Computed values

PW91 run on LaPt2GeSi (P4/nmm), (100) surface, 4.4 Å film finished: density of states within about 0.2 eV of the Fermi level = 0.745 states/eV per atom
PBEsol run on P1 Sn1 Sr1, slab cut parallel to the (100) plane, about 9 Å thick (on the ordered crystal's own axes), with Al for the outermost Sn (remark: doubtful) finished: density of states within about 0.2 eV of the Fermi level = 0.275 states/eV per atom
PBE run on In (I4/mmm, No. 139) finished: density of states within about 0.2 eV of the Fermi level = 0.464 states/eV per atom, mean Fermi velocity = 14.34 10⁵ m/s
PBEsol run on VS2 (P-3m1), sheet, 1 layer finished: density of states within about 0.2 eV of the Fermi level = 0.784 states/eV per atom
RPBE run on NbTaSi2 (Amm2), (010) surface, 8.2 Å film finished: density of states within about 0.2 eV of the Fermi level = 0.465 states/eV per atom
r2SCAN run on Ge2 Si4 W3 (001) surface (C2/m, No. 12), 13.7 Å film finished: density of states within about 0.2 eV of the Fermi level = 0.466 states/eV per atom
PBEsol run on NiAs-type NiTe (10-10) surface, 13.8 Å film finished: density of states within about 0.2 eV of the Fermi level = 0.615 states/eV per atom
PW91 run on fcc Ti finished: density of states within about 0.2 eV of the Fermi level = 1.724 states/eV per atom, mean Fermi velocity = 3.407 10⁵ m/s
r2SCAN run on tetrataenite (NiFe) finished: density of states within about 0.2 eV of the Fermi level = 0.569 states/eV per atom, mean Fermi velocity = 5.282 10⁵ m/s, spin polarisation near the Fermi level = -49.44 %, largest spin moment on one atom = 2.885 μB [measured: Fe0.5Ni0.5 (alloy, Fm-3m): ordered moment = 2.54 μB (single crystal, for Fe, 300 K, disordered, neutron scattering)]
PBE run on γ-MoC finished: density of states within about 0.2 eV of the Fermi level = 0.213 states/eV per atom, mean Fermi velocity = 5.598 10⁵ m/s
PBE run on Si3C, (11-20) film, about 8 Å thick finished: density of states within about 0.2 eV of the Fermi level = 0.286 states/eV per atom
PBE run on Ga3 Zr1 (100) surface (I4/mmm, No. 139), 3.9 Å film finished: density of states within about 0.2 eV of the Fermi level = 0.729 states/eV per atom